HfAu5 [C2/m], (010) surface, 7.9 Å film
functional: HSE
WF: 4.58 eV

S10 Sn4 Zr1 [No. 12], nanosheet, 1L nanosheet
functional: DFT-LDA
VBM depth below vacuum: 6.68 eV

Al1 Ca1 F6 [No. 225]
functional: SevenNet-0 (machine-learned potential)
formation energy per atom: -3.20 eV atom⁻¹

Hf1 Mg1 O7 Ti2 [No. 5], neutral point defect Hf_{Ti}, 33-atom simulation cell, with respect to the elemental phases
functional: GGA-PBEsol
ΔE_f: -0.41 eV

CaF2 [Fm-3m], (311) surface, 6.5 Å film
functional: HSE
electron affinity: 1.52 eV

Pt3B2 [R-3c], Ga substituting for B, 1 in 16
functional: r²SCAN
substitutional energy: 0.14 eV

Ba2AlTe4 [P21/m], I substituting for Te (site 1 of 3), 1 in 16
functional: HSE
remark: doubtful: this method may have relaxed the cell to another structure than the given one
substitutional energy: -0.29 eV

Cr1 In2 Mn1 O6 [No. 1], neutral point defect V_{O} (site 1 of 6), 30-atom simulation cell, with respect to the elemental phases
functional: r²SCAN
ΔE_f: 4.47 eV